{"formula": "V4Pd", "sg": "Fmmm", "xc": "PET-OMat-S (machine-learned potential)", "remark": "without LO-TO splitting", "highest phonon wavenumber at q = 0 (without LO–TO splitting) [cm⁻¹]": 261}
{"formula": "MgCd₂HgTe₄", "case": "thin film exposing the (112̄0) face, about 9 Å thick", "xc": "HSEsol", "ionization energy [eV]": 5.79}
{"formula": "CoNi3", "sg": "P-6m2", "case": "(11-20) surface, 3.7 Å film", "xc": "PBEsol", "surface energy per unit area [J m-2]": 2.79}
{"formula": "Zr₃NbC₂N₂", "sg": "P6̄m2", "case": "point defect Sb_Nb, 1 in 4", "xc": "HSE06", "electronic density of states near the Fermi level (within about 0.4 eV) [states/eV per atom]": 0.266}
{"formula": "Zr₂Fe₃Ni", "sg": "R3̄m", "case": "point defect Fe_Zr×, 24-atom cell", "xc": "PBEsol", "remark": "not the ground state; doubtful", "total spin magnetic moment of the cell [μB]": 18.67}
{"formula": "KRb4I5", "sg": "#71", "case": "neutral K-on-Rb antisite defect (site 2 of 2), 30-atom cell, from the pure elements", "xc": "HSE06", "formation energy E_f [eV]": 0.05}
{"formula": "V2Cr2GaSe8", "sg": "Imm2", "case": "(110) surface, 10.1 Å film", "xc": "PBEsol", "surface energy per unit area [J m-2]": 0.37}
{"formula": "Hf₃Zr₄N₇", "sg": "C2/m", "case": "point defect Va_Hf× (site 2 of 2), 42-atom cell", "xc": "r2SCAN", "avg. 1NN radial relaxation around the defect (+ outward, − inward) [Å]": 0.122, "largest displacement magnitude among host-lattice atoms [Å]": 0.123}
{"formula": "NiBiSe", "sg": "P2₁3", "case": "(001)-oriented surface, 6.1 Å film", "xc": "HSE06", "calculated minimum direct band gap [eV]": 0.589}
{"formula": "SiSTe", "sg": "P2₁/c", "xc": "r2SCAN+D3(BJ)", "calculated minimum direct band gap [eV]": 2.296}
{"formula": "Sc₂Te₃", "sg": "P2₁/m", "case": "(010)-oriented surface, 4.1 Å film", "xc": "HSE06", "surface energy per unit area [J m-2]": 0.37}
{"formula": "Ca₃Ag₆Sn₅Si", "sg": "Fmm2", "xc": "HSE06", "volume per atom [Å^3/atom]": 23.9}
{"formula": "Cr₅Al", "sg": "P4/mmm", "case": "(101)-oriented surface, 5.5 Å film", "xc": "PBEsol", "remark": "doubtful", "calculated band gap Eg [eV]": 0.00}
{"formula": "TiSn₂S₂Se₄", "sg": "Cm", "case": "point defect Bi_Se (site 1 of 4), 1 in 12", "xc": "r2SCAN-L", "remark": "doubtful: it includes the strain energy of another functional's geometry", "substitutional energy [eV]": 0.77}
{"formula": "Ruddlesden–Popper Ca₃Mn₂O₇", "sg": "Cmc2₁", "case": "point defect Re_Mn, 1 in 8", "xc": "OFR2", "remark": "not the ground state; doubtful: it includes the strain energy of another functional's geometry", "substitutional energy [eV]": 1.77}
{"formula": "La2Ni3PtSi4", "sg": "P-4m2", "xc": "HISS", "calculated band gap Eg [eV]": 0.00}